{"formula": "PtIrBa2Se6", "sg": "Fm-3m", "xc": "r2SCAN", "remark": "doubtful", "density of states within about 0.2 eV of the Fermi level [states/eV per atom]": 1.119}
{"formula": "Pt2SnSSe5", "sg": "P3m1", "xc": "rev-vdW-DF2+SOC", "density of states within about 0.2 eV of the Fermi level [states/eV per atom]": 0.165}
{"formula": "Sn3S2Te4", "sg": "P3m1", "case": "under uniaxial strain of +4.5% in the [11-20] direction, other dimensions fixed", "xc": "HSE06+D3(BJ)", "density of states within about 0.2 eV of the Fermi level [states/eV per atom]": 0.129}
{"formula": "Mn2HgGa", "sg": "P4/mmm", "case": "on the lattice of Mn2ZnGa", "xc": "MS-B86bl", "density of states within about 0.2 eV of the Fermi level [states/eV per atom]": 0.436, "mean Fermi velocity [10⁵ m/s]": 4.476, "spin polarisation near the Fermi level [%]": -17.71, "largest spin moment on one atom [μB]": 2.702}
{"formula": "InRuTaSc", "sg": "P4mm", "case": "at the lattice parameters of ScZrRuIn", "xc": "BEEF-vdW", "density of states within about 0.2 eV of the Fermi level [states/eV per atom]": 1.081, "mean Fermi velocity [10⁵ m/s]": 2.069}
{"formula": "In2AuNi5", "sg": "I4/mmm", "case": "at the lattice parameters of CoNi5In2", "xc": "PBEsol+SOC", "density of states within about 0.2 eV of the Fermi level [states/eV per atom]": 0.888, "largest spin moment on one atom [μB]": 0.126, "largest orbital moment on one atom, in size [μB]": 0.010}
{"formula": "Zn2CdNi2Se5", "sg": "I-4m2", "xc": "optB88-vdW", "density of states within about 0.2 eV of the Fermi level [states/eV per atom]": 0.587}
{"formula": "ZnRu5Hf4", "sg": "P4/mmm", "xc": "PBEsol", "density of states within about 0.2 eV of the Fermi level [states/eV per atom]": 0.361, "shear modulus (Hill average) [GPa]": 101.6, "Young's modulus (Hill average) [GPa]": 262.9, "elastic constant C11 [GPa]": 373.4, "elastic constant C12 [GPa]": 136.5, "elastic constant C13 [GPa]": 125.6}
{"formula": "D019 Ir3Mo", "xc": "HSE03", "density of states within about 0.2 eV of the Fermi level [states/eV per atom]": 0.540}
{"formula": "Cu4Ag3Pt", "sg": "Pmm2", "case": "ε_biax = +1% in the (100) plane", "xc": "PBEsol", "density of states within about 0.2 eV of the Fermi level [states/eV per atom]": 0.247, "energy relative to the unstrained cell [meV/atom]": 1.052, "mean in-plane stress, positive in tension [GPa]": 1.354}
{"formula": "AlFeOsTi", "sg": "F-43m", "case": "ε_biax = +1.2% in the (001) plane", "xc": "OFR2", "density of states within about 0.2 eV of the Fermi level [states/eV per atom]": 0.781, "mean Fermi velocity [10⁵ m/s]": 2.580, "spin polarisation near the Fermi level [%]": -67.70, "largest spin moment on one atom [μB]": 0.988, "energy relative to the unstrained cell [meV/atom]": 3.685, "mean in-plane stress, positive in tension [GPa]": 3.990}
{"formula": "Hf4BP3", "sg": "Pm-3m", "xc": "r2SCAN", "density of states within about 0.2 eV of the Fermi level [states/eV per atom]": 0.309, "shear modulus (Hill average) [GPa]": 98.75, "Young's modulus (Hill average) [GPa]": 246.1, "elastic constant C11 [GPa]": 382.5, "elastic constant C12 [GPa]": 51.04, "elastic constant C44 [GPa]": 68.87}
{"formula": "Ga2CuIr2CrTi2", "sg": "P-4m2", "xc": "PBEsol", "density of states within about 0.2 eV of the Fermi level [states/eV per atom]": 0.535, "spin polarisation near the Fermi level [%]": -43.88, "largest spin moment on one atom [μB]": 1.233}
{"formula": "Cr7V", "sg": "P4/mmm", "xc": "TPSS", "density of states within about 0.2 eV of the Fermi level [states/eV per atom]": 0.578}
{"formula": "Zr6Ge2N", "sg": "P-31m", "case": "ε_biax = +2% in the (11-20) plane", "xc": "HISS", "density of states within about 0.2 eV of the Fermi level [states/eV per atom]": 0.565, "energy relative to the unstrained cell [meV/atom]": 7.001, "mean in-plane stress, positive in tension [GPa]": 2.912}
{"formula": "V3CP", "sg": "Cmcm", "case": "+1% biaxial strain in the (001) plane", "xc": "EV93", "density of states within about 0.2 eV of the Fermi level [states/eV per atom]": 0.742}